DFT results

We ran PET-OMat-S+D3(BJ) (machine-learned potential) on an isolated sheet of orthorhombic WMoSe₂Te₂ in Pmn2₁ (thickness 1 layer) and found that its cleavage energy is 0.5 J/m2.
When an isolated sheet of CdI2-type H₂ZnO₂ (thickness 1 layer) is calculated with PBE+D3(BJ), the cleavage energy is 0.6 J/m2.
When a sheet of WTeS in C2/m (1 layer) is calculated with PBE+D3(BJ), the cleavage energy is 0.6 J/m2.
When an isolated sheet of alpha-SnO (layer count 3) is calculated with PBE+D3(BJ), the cleavage energy is 0.6 J/m2.
When an isolated sheet of trigonal tin tantalum vanadium sulfide (SnTaVS₆) in P312 (thickness 1 layer) is calculated with PBE+D3(BJ), the cleavage energy is 0.5 J/m2.
We ran optB88-vdW on an isolated sheet of monoclinic ZrSnN₂Cl₂ in C2/m (thickness 1 layer) and found that its cleavage energy is 0.3 J/m2.
We ran PBE+D3(BJ) on an isolated sheet of trigonal TlGaSeTe in P-3m1 (layer count 2) and found that its cleavage energy is 0.3 J/m2.
When an isolated sheet of monoclinic Bi₂InSbTe₆ in Pm (layer count 2) is calculated with r2SCAN+D3(BJ), the cleavage energy is 0.3 J/m2.
We ran PBE+D3(BJ) on an isolated sheet of triclinic manganese sulfide (MnS₂) in P-1 (thickness 1 layer) and found that its cleavage energy is 0.4 J/m2.
When a sheet of Bi2Sb2Se3Te3 in C2/m (2 layers) is calculated with r2SCAN+D4 (remark: doubtful: it includes the strain energy of another functional's geometry), the cleavage energy is 0.2 J/m2.
We ran PBE+D3(BJ) on a sheet of In2GaSe4 in P3m1 (2 layers) (remark: doubtful) and found that its cleavage energy is 0.3 J/m2.
When a sheet of 2H-WSSe in P63mc (2 layers) is calculated with vdW-DF-cx, the cleavage energy is 0.4 J/m2.
We ran PBE+D3(BJ) on an isolated sheet of monoclinic ZrSSe in C2/m (layer count 2) and found that its cleavage energy is 0.4 J/m2.
We ran PET-OMat-S+D3(BJ) (machine-learned potential) on an isolated sheet of monoclinic SbBr₃ in C2/m (layer count 2) and found that its cleavage energy is 0.2 J/m2.
We ran LDA on an isolated sheet of monoclinic niobium molybdenum sulfide (NbMoS₄) in C2/m (layer count 2) and found that its cleavage energy is 0.4 J/m2.
We ran PBE+D3 on a sheet of GaAlTe2 in P3m1 (1 layer) and found that its cleavage energy is 0.2 J/m2.
We ran PET-OMAD-S+D3(BJ) (machine-learned potential) on an isolated sheet of tetragonal CaBiS₂F in P4/nmm (layer count 2) and found that its cleavage energy is 0.9 J/m2.
When an isolated sheet of hexagonal MoSTe in P6₃mc (thickness 1 layer) is calculated with SevenNet-l3i5+D3(BJ) (machine-learned potential), the cleavage energy is 0.6 J/m2.
We ran PBE+D3(BJ) on an isolated sheet of triclinic SbAsP₂ in P1 (layer count 4) and found that its cleavage energy is 0.7 J/m2.
When an isolated sheet of ε-InSe (layer count 2) is calculated with PBE+D3, the cleavage energy is 0.3 J/m2.
When a sheet of TaWS4 in Cm (2 layers) is calculated with rev-vdW-DF2, the cleavage energy is 0.5 J/m2.
When an isolated sheet of rhombohedral aluminum antimonide (AlSb) in R-3m (thickness 1 layer) is calculated with r2SCAN+D4, the cleavage energy is 0.4 J/m2.
We ran LDA on an isolated sheet of orthorhombic SnGeSSe in Pmc2₁ (layer count 4) (remark: doubtful) and found that its cleavage energy is 0.5 J/m2.
We ran PBE+D3(BJ) on an isolated sheet of monoclinic Sb₄SSeTe₄ in Pm (layer count 2) and found that its cleavage energy is 0.5 J/m2.
When an isolated sheet of rhombohedral WS₂ (layer count 2) is calculated with PBE+D3(BJ), the cleavage energy is 0.6 J/m2.
We ran r2SCAN+D3(BJ) on an isolated sheet of orthorhombic ordered WS₀.₅Se₁.₅ in Pmn2₁ (thickness 1 layer) and found that its cleavage energy is 0.5 J/m2.
We ran PBE+D3(BJ) on an isolated sheet of monoclinic copper bromide (CuBr₂) in C2/m (thickness 1 layer) and found that its cleavage energy is 0.3 J/m2.
When a sheet of ZrTe2 in P-3m1 (2 layers) is calculated with PBE+D3(BJ), the cleavage energy is 0.6 J/m2.
When an isolated sheet of 2H-TaS₂ in P6₃/mmc (layer count 4) is calculated with PBE+D3(BJ), the cleavage energy is 0.6 J/m2.
We ran LDA on an isolated sheet of trigonal GeSSe in P3m1 (layer count 3) and found that its cleavage energy is 0.2 J/m2.
We ran r2SCAN+rVV10 on an isolated sheet of orthorhombic lead bromide (PbBr₂) in Cmce (layer count 3) and found that its cleavage energy is 0.2 J/m2.
We ran PBE+D3(BJ) on an isolated sheet of tetragonal lead tin oxide (PbSnO₂) in P4/nmm (layer count 4) and found that its cleavage energy is 0.4 J/m2.